Computed values

## O-vacancy defect near the SiO2/Si0.75Ge0.25(001) interface, Si0.75Ge0.25 strain-free, z = 3.1 Å into a-SiO2 (z = 0 at interface 1), bonding neighbors: 2 Si
HSE06 results
remark: one site in one model; shallow levels aren't counted
stable charge from the valence band maximum to the conduction band minimum of Si0.75Ge0.25: 0.00 e